When As at the Si position in ordered Ge₀.₇₅Si₀.₂₅ (R3̄) (1 in every 16 substituted) is calculated with HSE06, the substitutional energy is 0.12 eV.